Task: estimate the TASK on r2SCAN geometries result for N-doped ZnTe (F-43m, 5.6×10²⁰ cm⁻³, 3.12% of Te sites substituted) (ordered doping with neutral centers, lattice parameters constrained to undoped r2SCAN+rVV10 values, excluding spin-orbit coupling) (remark: not checked against measurements).
Answer: hole Fermi energy (Ev − EF) with the acceptors replaced by host atoms and their holes compensated by jellium 0.164 eV

Task: estimate the r2SCAN on r2SCAN+rVV10 geometries result for Cd-doped γ-InSe (space group R3m), 6.25% Cd on the In sublattice, 1.1×10²¹ cm⁻³ (layered bulk, q = 0 dopants in a periodic supercell, site adjacent to 3 Se and 1 In on the −z side of its layer, cell fixed at the host r2SCAN+rVV10 lattice, dopant site 3m, spin-orbit coupling not included) (remark: not checked against measurements; another form is close in energy, and other methods may prefer it).
Answer: E_VBM − EF (pristine host, rigid bands, equal hole concentration) 0.465 eV and density of states at the Fermi energy for a rigid-band model of the pristine host with equal hole density 4.1e+21 per eV per cm³

Q: What does TASK on r2SCAN geometries give for AlSb (F-43m) with C on 6.25% of the Sb sites (1.1×10²¹ cm⁻³) (periodic array of neutral dopants, at the undoped r2SCAN+rVV10 lattice, no spin-orbit coupling) (remark: not checked against measurements)?
A: The E_VBM − EF (pristine host, rigid bands, equal hole concentration) is 0.283 eV and the density of states at the Fermi energy for a rigid-band model of the pristine host with equal hole density is 5.9e+21 per eV per cm³.

Task: estimate the r²SCAN result for CdTe (F-43m) with As on 6.25% of the Te sites (9.0×10²⁰ cm⁻³) (periodic array of neutral dopants, at the undoped r2SCAN+rVV10 lattice, no spin-orbit coupling) (remark: not checked against measurements).
Answer: E_VBM − EF (pristine host, rigid bands, equal hole concentration) 0.198 eV and density of states at the Fermi energy for a rigid-band model of the pristine host with equal hole density 7.1e+21 per eV per cm³